DFT results

(0001) surface of β-Si3N4 bearing 6.0 NH2 and 6.0 NH per square nanometer, band of the bend of NH bonded to two Si (one mode per cell) at the reacting site before the step N-H* + SiH3(NiPr2) → N-SiH3* + HNiPr2, slab model with a cell area of 1.5 nm² by r²SCAN+rVV10 (remark: such values missed their lab check in r2SCAN+rVV10) -> harmonic wavenumber 1214 cm-1, harmonic wavenumber with D in place of H 1018 cm-1
gaseous FeOCl, name: chlorooxoiron by ωB97X-D3(BJ) (remark: a ground state's spin is unsure) -> harmonic wavenumber (mode 1 of 4 in ascending order) 66 cm-1, harmonic wavenumber (mode 2 of 4 in ascending order) 67 cm-1, harmonic wavenumber (mode 3 of 4 in ascending order) 412 cm-1, harmonic wavenumber (mode 4 of 4 in ascending order) 925 cm-1
zinc-blende SiGe in F-43m, vacancy of Si next to interstitial H, an ordered alloy, charge -1, C3v symmetry, local vibrational mode: the 2nd highest of 2, a bend or wag of H across its bond to Ge, 2-fold degenerate by HSE06 at r²SCAN's lattice (remark: the ground state's spin is unsure; another spin is lower in r2SCAN) -> harmonic wavenumber (64-site cell, one k-point) 558 cm-1
gaseous RuF2, name: ruthenium difluoride by ωB97X-D3(BJ) -> harmonic wavenumber (mode 1 of 4 in ascending order) 126 cm-1, harmonic wavenumber (mode 2 of 4 in ascending order) 129 cm-1, harmonic wavenumber (mode 3 of 4 in ascending order) 605 cm-1, harmonic wavenumber (mode 4 of 4 in ascending order) 670 cm-1
AlN(10-10) with NH2 and H coadsorbed one per site on all first-layer Al and N atoms respectively, band of the C-H stretch of CH3 bonded to N (the highest in wavenumber of 3 such; one mode per cell) at the reacting site after the step N-H* + Hf(NEtMe)4 → N-Hf(NEtMe)3* + HNEtMe, slab model with a cell area of 0.9 nm² by PBEsol (remark: the product may have lower forms) -> harmonic wavenumber 3051 cm-1
clean Si(111)-2×2 with adatoms, gain peak (mostly the scissor of PH2 bonded to Si) in the infrared difference spectrum (after less before, reacting groups only, field normal to the surface, 20 cm-1 line width) of the step PH3(g) → PH2* + H* (at an adatom and the nearest rest atom (bare Si and bare Si)), 1.5 nm² cell by r²SCAN+rVV10 (remark: the product may have lower forms) -> harmonic wavenumber 1069 cm-1
gaseous Pb(OH), name: hydroxolead by ωB97X-D3(BJ) -> harmonic wavenumber (mode 1 of 3 in ascending order) 546 cm-1, harmonic wavenumber (mode 2 of 3 in ascending order) 711 cm-1, harmonic wavenumber (mode 3 of 3 in ascending order) 3883 cm-1
alpha-Al2O3, pair made of H in an interstitial position and a Hf substitutional on Al (H(i)–Hf(Al)), charge -2, C1 symmetry, local vibrational mode: the highest of 3, an asymmetric Al-H-Hf stretch by r²SCAN -> harmonic wavenumber 1851 cm-1, harmonic wavenumber (D in place of the defect's H) 1322 cm-1
4H-SiC, pair made of a native C interstitial and a Ti substitutional on Si (C(i)–Ti(Si)), 4H polytype, charge +2, Cs symmetry, local vibrational mode: the highest of 2, mainly a stretch of C-C by PBEsol at r²SCAN's lattice -> harmonic wavenumber 1637 cm-1
SiO2(101) (α-cristobalite, 4.9 single silanols/nm²), gain peak (mostly the Si-H stretch of SiH2 bonded to two O; the lower in wavenumber of 2 such) in the infrared difference spectrum (after less before, reacting groups only, field normal to the surface, 20 cm-1 line width) of the step O-SiH3* + H2O → O-SiH2(OH)* + H2 (earlier: SiH3(NiPr2) binds at O-H and loses NiPr2 as HNiPr2), slab model with a cell area of 1.6 nm² by r²SCAN+rVV10 (remark: such values missed their lab check in r2SCAN+rVV10; the product may have lower forms) -> harmonic wavenumber 2250 cm-1
α-Ge, pair made of a substitutional Sn impurity and a substitutional B impurity (SnGe–BGe), at the measured lattice, charge -1, C3v symmetry, local vibrational mode: the highest of 2, 2-fold degenerate by r²SCAN -> harmonic wavenumber 552 cm-1, harmonic wavenumber (64-site cell, one k-point) 567 cm-1, harmonic wavenumber (¹⁰B in place of ¹¹B at the defect's B) 577 cm-1
cubic Y2O3, Si substitutional on Y (SiY), charge +1, C2 symmetry, local vibrational mode: the 2nd highest of 4 by HSE06 at r²SCAN's lattice (remark: its lab check passed, but had no case like this) -> harmonic wavenumber 773 cm-1
gaseous ReO2Cl⁻, doublet, anion of: chlorodioxorhenium by ωB97X-D3(BJ) -> harmonic wavenumber (mode 1 of 6 in ascending order) 149 cm-1, harmonic wavenumber (mode 2 of 6 in ascending order) 169 cm-1, harmonic wavenumber (mode 3 of 6 in ascending order) 272 cm-1, harmonic wavenumber (mode 4 of 6 in ascending order) 381 cm-1, harmonic wavenumber (mode 5 of 6 in ascending order) 938 cm-1, harmonic wavenumber (mode 6 of 6 in ascending order) 1032 cm-1
monoclinic ZrO2 in P21/c, interstitial H next to interstitial O, charge +1, at a 3-fold site of O, C1 symmetry, local vibrational mode: the 3rd highest of 3, a bend or wag of H across its bond to O by HSE06 at r²SCAN's lattice -> harmonic wavenumber 926 cm-1
amorphous HfO2 with 6.7 F per nm², band of the Hf-F stretch of F bonded to two Hf (mixed with the skeletal bend at Hf bonded to four F and three O; 2 modes per cell), 1.2 nm² cell by r²SCAN+rVV10 (remark: such values missed their lab check in r2SCAN+rVV10; one small patch, and a learned potential made the glass; less sure, as it couples to atoms that were held) -> harmonic wavenumber (intensity-weighted mean) 463 cm-1
HfZrO4 in Pc, vacancy of Zr next to interstitial H, polar orthorhombic phase, Hf and Zr in alternate (001) planes, charge -1, C1 symmetry, local vibrational mode: the highest of 3, mainly a stretch of O-H by r²SCAN -> harmonic wavenumber 3529 cm-1, harmonic wavenumber (D in place of the defect's H) 2569 cm-1, harmonic wavenumber (¹⁸O in place of ¹⁶O at an O 0.98 Å from the defect's H) 3518 cm-1
gaseous SbCl2Br⁻, doublet, anion of: bromodichloroantimony by ωB97X-D3(BJ) -> harmonic wavenumber (mode 1 of 6 in ascending order) 36 cm-1, harmonic wavenumber (mode 2 of 6 in ascending order) 70 cm-1, harmonic wavenumber (mode 3 of 6 in ascending order) 124 cm-1, harmonic wavenumber (mode 4 of 6 in ascending order) 160 cm-1, harmonic wavenumber (mode 5 of 6 in ascending order) 234 cm-1, harmonic wavenumber (mode 6 of 6 in ascending order) 353 cm-1
bixbyite Sc2O3, pair made of a missing Sc atom and a N substitutional on O (VSc–NO), charge +2, C1 symmetry, local vibrational mode: the 2nd highest of 3, an asymmetric O-N-O stretch by PBEsol at r²SCAN's lattice (remark: its lab check passed, but had no case like this) -> harmonic wavenumber 1220 cm-1
hydroxyl-terminated bixbyite In2O3(111) with 3.4 bridging OH groups per square nanometer, band of the O-H stretch of OH bonded to two In (one mode per cell) at the reacting site before the step O-H* + MoO2Cl2 → O-MoO2Cl* + HCl, slab model with a cell area of 1.8 nm² by PBEsol (remark: such values missed their lab check in r2SCAN+rVV10) -> harmonic wavenumber 3702 cm-1
monoclinic Ga2O3, pair made of a N substitutional on O and a Li substitutional on Ga (NO–LiGa), charge 0, at a 6-fold site of Ga and a 3-fold site of O, C1 symmetry, local vibrational mode: the only one, mainly a stretch of O-N by RPBE at r²SCAN's lattice (remark: its lab check passed, but had no case like this) -> harmonic wavenumber 1043 cm-1
clean Si0.75Ge0.25(001)-2×1, band of the Si-H stretch of SiH bonded to Ge and two Si (one mode per cell) at the reacting site after the step Si2H6(g) → Si2H5* + H* (at the two atoms of one dimer (bare Si and bare Si)), slab model with a cell area of 2.4 nm² by PBEsol (remark: the product may have lower forms) -> harmonic wavenumber 2083 cm-1
monoclinic InGaZnO4 in P2/m, no. 10, pair made of a native O interstitial and H in an interstitial position (O(i)–H(i)), Ga and Zn ordered in rows, charge -1, C1 but nearly Cs symmetry, local vibrational mode: the highest of 4 found about its light atoms, mainly a stretch of O-H by RPBE at r²SCAN's lattice (remark: the defect has a further local mode, which wasn't calculated) -> harmonic wavenumber 3699 cm-1
zinc-blende InP in F-43m, vacancy of In next to interstitial H, charge -2, C3v symmetry, local vibrational mode: the highest of 3, mainly a stretch of P-H by RPBE at r²SCAN's lattice -> harmonic wavenumber (64-site cell, one k-point) 2320 cm-1
tungstenite (WS2) in P6_3/mmc, no. 194, H in an interstitial position (H(i)), 2H polytype, at the measured lattice, charge +1, D3h symmetry, local vibrational mode: the 3rd highest of 3, mostly of atoms other than the defect's H, in a phonon gap by HSE06 (remark: its lab check passed, but had no case like this) -> harmonic wavenumber 207 cm-1
gaseous WS3⁻, doublet, anion of: tungsten trisulfide by ωB97X-D3(BJ) -> harmonic wavenumber (mode 1 of 6 in ascending order) 44 cm-1, harmonic wavenumber (mode 2 of 6 in ascending order) 155 cm-1, harmonic wavenumber (mode 3 of 6 in ascending order) 155 cm-1, harmonic wavenumber (mode 4 of 6 in ascending order) 527 cm-1, harmonic wavenumber (mode 5 of 6 in ascending order) 535 cm-1, harmonic wavenumber (mode 6 of 6 in ascending order) 535 cm-1
gaseous RhF2Cl⁺, quartet, cation of: chlorodifluororhodium by ωB97X-D3(BJ) -> harmonic wavenumber (mode 1 of 6 in ascending order) 152 cm-1, harmonic wavenumber (mode 2 of 6 in ascending order) 174 cm-1, harmonic wavenumber (mode 3 of 6 in ascending order) 209 cm-1, harmonic wavenumber (mode 4 of 6 in ascending order) 398 cm-1, harmonic wavenumber (mode 5 of 6 in ascending order) 730 cm-1, harmonic wavenumber (mode 6 of 6 in ascending order) 795 cm-1
gaseous SnCl2Br, name: bromodichlorotin by ωB97X-D3(BJ) -> harmonic wavenumber (mode 1 of 6 in ascending order) 81 cm-1, harmonic wavenumber (mode 2 of 6 in ascending order) 96 cm-1, harmonic wavenumber (mode 3 of 6 in ascending order) 116 cm-1, harmonic wavenumber (mode 4 of 6 in ascending order) 266 cm-1, harmonic wavenumber (mode 5 of 6 in ascending order) 374 cm-1, harmonic wavenumber (mode 6 of 6 in ascending order) 384 cm-1
gaseous IrBr(CO)⁺, doublet, cation of: bromo(carbonyl)iridium by ωB97X-D3(BJ) -> harmonic wavenumber (mode 1 of 6 in ascending order) 95 cm-1, harmonic wavenumber (mode 2 of 6 in ascending order) 323 cm-1, harmonic wavenumber (mode 3 of 6 in ascending order) 431 cm-1, harmonic wavenumber (mode 4 of 6 in ascending order) 472 cm-1, harmonic wavenumber (mode 5 of 6 in ascending order) 538 cm-1, harmonic wavenumber (mode 6 of 6 in ascending order) 2267 cm-1
orthorhombic Si2N2O in Cmc2_1, no. 36, pair made of a missing O atom and a N antisite on the O site (VO–NO), charge -1, Cs symmetry, local vibrational mode: the 2nd highest of 2, in a phonon gap by HSE06 at r²SCAN's lattice (remark: its lab check passed, but had no case like this; the structure may be metastable in r2SCAN; may lie within the host's longitudinal optical band) -> harmonic wavenumber 798 cm-1